{"compound": "V_Rh at the fcc Rh(111) surface", "system": "bulk-truncated surface, enlarged supercell with 150 sites", "method": "RPBE", "remark": "not checked against measurements", "E^f with respect to bulk [eV]": 1.20}
{"compound": "bare W(110) slab", "system": "methoxo(methyl)bis(methylcyclopentadienyl)hafnium adsorbed, in-plane cell area 1.13 nm²", "method": "r2SCAN+rVV10", "remark": "crowded by its periodic images; the adsorbed molecule has a nearly broken bond", "Δμ per cell on adsorption (positive for positive end outward) [e Å]": 0.98, "Δφ on adsorption [eV]": -1.57, "zero-point vibrational energy correction to E_ads [eV]": -0.14, "molar entropy of adsorption (harmonic) at 250 °C and 1 bar [J/(mol K)]": -262}
{"compound": "ZrSiO4", "space_group": "I41/amd", "system": "vacancy of O next to a vacancy of Zr, in its lowest form at each charge", "method": "HSE06", "remark": "not checked against measurements", "relaxation volume for q = -2, EF at the VBM [Å3]": 9.9, "relaxation volume in charge state -2 with the Fermi level at the conduction band minimum [Å3]": 1.1, "rate of change of the formation energy with equibiaxial tensile strain in (001), charge -2, Fermi level at the top of the valence band [meV/%]": -96, "strain derivative of the defect formation energy for uniaxial stress along [100] (tensile strain positive), charge state -2, EF at the VBM, minimum over defect orientations [meV/%]": -81, "max. dE_f/dε over orientations (uniaxial stress ∥ [100], tensile ε > 0, q = -2, EF = E_VBM) [meV/%]": -11}
{"compound": "alpha-quartz silicon dioxide", "system": "fluorine dopant on an oxygen site adjacent to a germanium dopant on a silicon site, charge 0, spin 1/2, about C1 symmetry, nucleus: O with 1 Si at 1.62 Å and 1 Ge at 1.76 Å, 1.76 Å from the atom with the most spin, mean of 2 alike", "method": "DD-PBE0 on HSE06 geometries", "¹⁷O A_iso [MHz]": -53.1, "anisotropic ¹⁷O hyperfine coupling constant b (A∥ = a + 2b) [MHz]": -18.8, "¹⁷O quadrupolar coupling constant CQ [MHz]": -5.64, "spin density integrated over the atom's Voronoi cell [electrons]": 0.104}
{"compound": "diamond (carbon)", "system": "substitutional gallium, chemical potentials referenced to the elemental phases", "method": "HSE06", "remark": "not checked against measurements", "formation energy for EF in the middle of the band gap [eV]": 7.32, "ground-state defect charge for EF − EV = Eg/2 [e]": -1, "ΔEf(q = +1) with the Fermi energy at the VBM [eV]": 8.85, "ΔEf(q = 0) with the Fermi energy at the VBM [eV]": 8.95, "ΔEf(q = -1) with the Fermi energy at the VBM [eV]": 9.96}
{"compound": "bare Mo(110) versus amorphous Si3N4 with 4.3 NH2 and 4.3 NH per nm²", "system": "initial uptake of bis(tert-butylimido)bis(dimethylamido)molybdenum after the inhibitor aniline (100 Pa; a layer with a one-molecule gap in each cell wherever it stays), precursor at 10 Pa", "method": "transition-state theory on optB88-vdW//r2SCAN+rVV10 (no better than guessing on published processes)", "remark": "r2SCAN+rVV10 missed its lab check on sticking probabilities; first steps on ideal surfaces, not a film's selectivity; one patch of a glass that a learned potential made; the slab has a lower form; this approach missed its lab check on selectivity; uptake on Mo(110) is rough", "log10 of the uptake selectivity for Mo(110) over Si3N4 (ratio of rates) at 150 °C": 2.0}
{"compound": "neutral Sc atom interacting with a neutral Rh atom in vacuum", "system": "lowest-energy state found, separate α and β spatial orbitals", "method": "scalar-relativistic Hartree-Fock", "remark": "unlike r2SCAN's", "number of unpaired electrons (nα − nβ) at r = 0.35 Å": 2, "number of unpaired electrons (nα − nβ) at r = 0.45 Å": 2, "number of unpaired electrons (nα − nβ) at r = 0.5 Å": 2}
{"compound": "gas-phase dissociation Ir(OMe)2⁺ → Ir(OMe) + OCH3⁺ (rearranged)", "method": "ωB97M-V//ωB97X-D3(BJ)", "remark": "not checked against measurements", "reaction energy for dissociation at 0 K [eV]": 3.17}
{"compound": "amorphous indium zinc oxide (2:1 In:Zn) with one O replaced by N", "system": "O site originally coordinated by three In at 2.11, 2.14 and 2.16 Å and one Zn at 2.39 Å", "method": "DD-PBE0", "remark": "a learned potential made the glass; not checked against measurements, and a related check on crystals missed; a single hole may be bound too weakly; one site in one model", "Ec − ε(0/+1) [eV]": 0.48, "Ec − ε(−1/0) [eV]": 0.15, "ε(0/+1) − Ev [eV]": 2.11, "ε(−1/0) − Ev [eV]": 2.44}
{"compound": "gas-phase reaction Co(CF3)(CO)4 → Co(CO)4 + CF3", "method": "a collision-limit estimate on ωB97M(2)//PBE0-D3(BJ)", "remark": "not checked against measurements; far from the other functionals", "upper-bound log10 k(p→∞) at 200 °C, with k in s⁻¹": -7.9, "upper-bound log10 k(p→∞) at 300 °C, with k in s⁻¹": -3.0, "upper-bound log10 k(p→∞) at 400 °C, with k in s⁻¹": 0.4}
{"compound": "Y/Nb co-substituted Pca2₁ ZrO2 (Y on 6.25% of cation sites, Nb on 6.25% of cation sites)", "system": "ε = 0% (biaxial), (001) film, Zr28Y2Nb2O64 SQS supercell, uniform P reversal along the tetragonal-mediated path", "method": "r2SCAN", "remark": "not checked against measurements", "polarization switching barrier [meV per formula unit]": 30.9, "energy difference between the reversed and initial states at fixed dopant positions [meV per formula unit]": -3.2, "½ΔP on switching, c-axis component [μC/cm²]": 50.7}
{"compound": "ligand-exchange equilibrium [Ge(OH)4] + C6H6O2 ⇌ [Ge(C6H4O2)(OH)2(H2O)] + H2O in water", "system": "ligand, in any protonation state: catecholate", "method": "ωB97M-V/C-PCM//B3LYP-D4 with no outer waters", "remark": "not checked against measurements, and ωB97M-V/SMD's mean absolute error on binding constants is 8.1 log units", "common logarithm of the reaction equilibrium constant at 25 °C": -1.8}
{"compound": "amorphous In-Ga-Zn-O (In:Ga:Zn = 1:3:2)", "system": "O atom (bonded to 2 Ga and 1 Zn; 3.49 Å from the defect) at interstitial H (charge -1; as H on metal; nearest metals Ga at 1.6 Å, Ga at 2.5 Å, Zn at 2.8 Å, Zn at 2.9 Å and Zn at 3.4 Å)", "method": "r2SCAN", "remark": "such values missed their lab check; a learned potential made the glass; usually not the lowest form at this charge; includes a lasting rearrangement of the glass", "¹⁷O quadrupole coupling constant (C_Q) [MHz]": -4.41, "ηQ": 0.71}
{"compound": "aqueous conversion of [CdF3(H2O)2]⁻ (distorted trigonal bipyramidal, singlet) to [CdF3(H2O)4]⁻ (pentagonal bipyramidal, singlet)", "system": "reaction balanced with liquid water", "method": "r2SCAN-D4/SMD//B3LYP-D4 with no outer waters", "remark": "not checked against measurements", "Gibbs energy change under standard-state conditions at 25 °C [kJ/mol]": -0.1}
{"compound": "Σ21 (4-21)[11-2] symmetric tilt grain boundary in rock-salt TiC", "method": "PBEsol + Landauer transport", "remark": "the same calculation in r2SCAN missed its lab check on pure metals' clean boundaries", "ASR (area-specific resistance) [fΩ m²]": 12.2, "mean electron reflectance [%]": 79.7, "G/A (Landauer) [×10¹⁵ S/m²]": 0.06512}
{"compound": "reaction [Ga(OH)3(H2O)2](aq) ⇌ [Ga(OH)4]⁻(aq) + H2O + H⁺(aq)", "method": "ωB97M-V/SMD//B3LYP-D4 with 12 explicit outer waters plus a DLPNO-CCSD(T) correction found without them", "remark": "the same calculation in ωB97M-V/SMD missed its lab check; the method's mean absolute error on like measurements is 1.9 log units", "pKa (25 °C)": 5.3}
{"compound": "bare TiN(100) surface", "system": "reaction [C2H5O]* + Ru(EtCp)(dmpd) → dmpd* + [C2H5O]Ru(EtCp) (Ru(EtCp)(dmpd) = (2,4-dimethylpentadienyl)(ethylcyclopentadienyl)ruthenium) at a full inhibitor layer of ethanol (bound by EtOH → C2H5O* + ½ H2; 6.7 per nm²), less one molecule per cell,, 1.78 nm² slab cell, gas phase at 10 Pa", "method": "transition-state theory on r2SCAN+rVV10", "remark": "not checked against measurements; from a constrained structure, not a true saddle; with estimated vibrations", "log10(A / s⁻¹) for the reaction from the adsorbed state at 250 °C": 13.6, "common logarithm of the forward reaction rate coefficient (per second, from the adsorbed state) at 250 °C": -38.8}
{"compound": "Si2N2O", "space_group": "Cmc21", "system": "O on N's site, charge 0, spin 1/2, about C1 symmetry, nucleus: O with 2 Si at 1.62 Å, 3.78 Å from the atom with the most spin", "method": "r2SCAN on HSE06 geometries", "remark": "this charge is never the stable one", "¹⁷O quadrupolar coupling constant CQ [MHz]": -5.00, "spin density integrated over the atom's Voronoi cell [electrons]": 0.002}
{"compound": "Ga-Zn-O in the amorphous phase (Ga:Zn at. ratio 1:2)", "system": "O atom (bonded to 1 Ga and 3 Zn; 3.66 Å from the defect) at an O vacancy holding one H (charge -1; as H on metal; the missing O was bonded to 4 Zn; nearest metals Zn at 1.6 Å, Zn at 1.8 Å, Zn at 1.9 Å, Zn at 2.1 Å and Zn at 2.9 Å)", "method": "HSE06 on r2SCAN geometries", "remark": "such values missed their lab check; a learned potential made the glass; it may ionize in a larger cell; metals trap two of the electrons, and in HSE06 such forms are almost never as stable as charge +1", "¹⁷O quadrupole coupling constant (C_Q) [MHz]": -3.96}
{"compound": "InGaZnO4 in the amorphous state", "system": "Zn atom (neighbours O at 1.89, 1.94 and 2.08 Å; H at 1.66 Å; nearest metal Zn at 2.98 Å; 1.66 Å from the defect) at an O vacancy holding one H (charge -1; as H on metal; the missing O was bonded to 1 In and 3 Zn; nearest metals Zn at 1.7 Å, Zn at 1.9 Å, Zn at 2.6 Å, In at 3.1 Å and Ga at 3.3 Å)", "method": "LAK ΔSCF on r2SCAN geometries", "remark": "not checked against measurements; a learned potential made the glass; metals trap two of the electrons, and in HSE06 such forms are almost never as stable as charge +1; without the cell's charged background, about 0.2 eV higher per unit of positive charge", "Zn 2p BE shift vs. mean Zn BE of the defect-free film [eV]": -0.05}
{"compound": "wurtzite zinc(II) oxide", "space_group": "P63mc", "system": "platinum dopant on a zinc site, charge +1, spin 1/2, about Cs symmetry, nucleus: Zn with 4 O at 1.96 to 1.97 Å, 3.51 Å from the atom with the most spin, mean of 2 alike", "method": "r2SCAN on HSE06 geometries", "⁶⁷Zn quadrupolar coupling constant CQ [MHz]": 3.42, "spin density integrated over the atom's Voronoi cell [electrons]": 0.007}
{"compound": "a-HfO2 slab with 6.7 surface OH per nm²", "system": "reaction [C4H9S]* + HfCp2Me2 → Me* + [C4H9S]Hf(C5H5)2Me (HfCp2Me2 = bis(cyclopentadienyl)dimethylhafnium) at a full inhibitor layer of butanethiol (bound by BuSH + OH* → C4H9S* + H2O; 3.3 per nm²), less one molecule per cell,, in-plane cell area 1.19 nm²", "method": "r2SCAN+rVV10", "remark": "not checked against measurements; one patch of a glass that a learned potential made", "ΔEr for forming the adsorbed products from the non-interacting reactants [eV]": 0.29, "E(separated products) − E(separated reactants) [eV]": 1.52}
{"compound": "In-Ga-O in the amorphous phase (In:Ga at. ratio 1:1)", "system": "Ga atom (bonded to 4 O; 3.76 Å from the defect) at an O vacancy holding one H (charge +1; as H on metal; the missing O was bonded to 2 In and 2 Ga; nearest metals In at 2.2 Å, Ga at 2.4 Å, Ga at 2.4 Å, In at 2.8 Å and Ga at 3.4 Å)", "method": "LAK on r2SCAN geometries", "remark": "such values missed their lab check; a learned potential made the glass; the sign means little, as η is near 1", "gallium-71 quadrupolar coupling C_Q [MHz]": 26.6}
{"compound": "clean Ge(001) 2×1", "system": "reaction B (adatom) + Ge (top layer) → B (top layer) + Ge (adatom) (incorporation of an adatom), in-plane supercell area 2.56 nm²", "method": "r2SCAN+rVV10", "remark": "not checked against measurements; includes a rearrangement of the surface", "incorporation energy ΔE (exothermic negative) [eV]": -0.82}
{"compound": "orthorhombic Sb2Se3", "space_group": "Pnma", "system": "Si on Sb's site, on the 4c site with 5 Se neighbours at a mean 2.84 Å, with the pure elements as reservoirs", "method": "r2SCAN+rVV10 with HSE06 band edges", "remark": "a lower state may be missing; not checked against measurements", "formation energy for EF in the middle of the band gap [eV]": 0.36, "ground-state defect charge for EF − EV = Eg/2 [e]": 1}
{"compound": "aqueous species Ag(OH)2⁻", "system": "linearly coordinated, singlet spin state", "method": "B3LYP-D4/C-PCM with 12 explicit outer waters", "average silver–hydroxide bond distance [Å]": 2.104, "average number of hydrogen bonds donated to outer-sphere water molecules": 1.5, "average hydrogen-bond number ⟨NHB⟩ (donor: outer waters, acceptor: solute)": 5}
{"compound": "the gas-phase dissociative electron attachment e⁻ + RuH2 → RuH⁻ + H", "method": "CCSD(T)//ωB97X-D3(BJ)", "remark": "not checked against measurements", "thermodynamic threshold (T = 0 K) [eV]": 1.88}
{"compound": "polar orthorhombic (Pca21) Hf0.5Zr0.5O2 with La on 6.25% of the cation sites, Ti on 3.12% of the cation sites and compensating vacancies on 1.56% of the O sites", "system": "stress-free, one quasi-random Zr15Hf14La2TiO63 cell, single domain, axis 1 the long one and 3 along the polarization as counted from fluorite", "method": "r2SCAN+rVV10", "remark": "not checked against measurements", "piezoelectric strain coefficient d33 [pm/V]": -2.7, "piezoelectric strain coefficient d31 [pm/V]": -3.3, "piezoelectric strain coefficient d32 [pm/V]": -2.8, "piezoelectric strain coefficient d15 [pm/V]": -4.2, "piezoelectric strain coefficient d24 [pm/V]": 8.1, "d33,f of a substrate-clamped film along the c axis [pm/V]": -4.63}
{"compound": "hydrogen-terminated silicon (110) with one Si-H bond per top-layer atom", "system": "etch step (*Si)(*SiH)SiF2 + HF(g) → (*Si)SiF3 + *SiH2 (HF breaking the Si-Si chain bond; once the site has reacted with 1 HF), A_cell = 1.25 nm²", "method": "r2SCAN+rVV10", "change in outward dipole moment per cell from the initial surface to the transition state [e Å]": -0.05, "Hirshfeld charge of the reacting F in the TS [e]": -0.11, "Hirshfeld charge of the reacting H in the TS [e]": 0.07, "change in outward dipole moment per cell from the initial surface to the adsorbed products [e Å]": -0.10}
{"compound": "Hf0.5Zr0.5O2:Sc (6.25 cat%) in the monoclinic P21/c phase with compensating V_O on 1.56% of sites", "system": "Hf15Zr15Sc2O63 SQS supercell, one configuration, matched to the polar phase's (111) plane at +3% biaxial strain, own lowest-energy orientation", "method": "r2SCAN+rVV10", "ρ [g/cm^3]": 7.854, "effective IR-active phonon frequency [1/cm]": 336}
{"compound": "SiH3OC(CH3)(CHC(CH3)(O))* → SiH2OC(CH3)(CHC(CH3)(O))* + H* on Mo(110)", "method": "optB88-vdW//rev-vdW-DF2", "remark": "not checked against measurements; a lower, chelated state may have been missed", "reaction energy E_rxn, non-interacting separate adsorbates [eV]": -0.41}
{"compound": "gaseous HfOF2", "system": "name: difluorooxohafnium", "method": "PBE0-D3(BJ)//ωB97X-D3(BJ)", "remark": "not checked against measurements", "vertical IP [eV]": 10.90, "adiabatic ionization energy (AIE) [eV]": 10.12, "EA (vertical) [eV]": 1.93, "EA_adiab [eV]": 1.96, "anion vertical detachment energy [eV]": 2.12}